trigonal Na3ScGe2Se6 (P312, no. 149)
functional: r2SCAN+rVV10
modulus of rigidity (G): 20 GPa
elastic modulus (E): 50 GPa

orthorhombic Bi6CuZr6S19Cl5 (Pmn21, no. 31)
functional: r2SCAN+rVV10
modulus of rigidity (G): 17 GPa
elastic modulus (E): 42 GPa

trigonal Zr2CSb2 (P-3m1, no. 164)
functional: DFT (r2SCAN)
modulus of rigidity (G): 27 GPa
elastic modulus (E): 69 GPa

Si4N5 (R-3)
functional: DFT (r2SCAN)
modulus of rigidity (G): 112 GPa
elastic modulus (E): 284 GPa

orthorhombic La-Ni-In compound LaNiIn (Pnma, no. 62)
functional: DFT (PBEsol)
modulus of rigidity (G): 26 GPa
elastic modulus (E): 71 GPa

trigonal Li2Pt2Ti2O9 (lithium platinum titanium oxide) (P-3c1, no. 165)
functional: DFT (r2SCAN)
modulus of rigidity (G): 49 GPa

rock-salt rubidium iodide
functional: r2SCAN+rVV10
modulus of rigidity (G): 6 GPa
elastic modulus (E): 15 GPa
expt.: shear modulus 5.02 GPa (rock salt, 300 K, Hill average of measured single-crystal constants, ultrasonic pulse), Young's modulus 13.04 GPa (NaCl structure, polycrystal, 298 K, Voigt-Reuss-Hill average of single-crystal constants, from single-crystal elastic constants)

tetragonal Mg2InPN4 (I-42m, no. 121)
functional: r2SCAN+rVV10
modulus of rigidity (G): 87 GPa
elastic modulus (E): 222 GPa

tetragonal TbRu2Si2 (terbium ruthenium silicide) (I4/mmm, no. 139)
functional: DFT (r2SCAN)
modulus of rigidity (G): 88 GPa
elastic modulus (E): 223 GPa

CoIrGa2 (Fm-3m), no spin
functional: r2SCAN+rVV10
modulus of rigidity (G): 61.3 GPa
elastic modulus (E): 169 GPa

rhombohedral diyttrium carbide (R-3m, no. 166)
functional: DFT (PBEsol)
modulus of rigidity (G): 32 GPa
elastic modulus (E): 83 GPa

rhombohedral Nb2Ni3Si (niobium nickel silicide) (R-3m, no. 166)
functional: DFT (r2SCAN)
modulus of rigidity (G): 123 GPa
elastic modulus (E): 312 GPa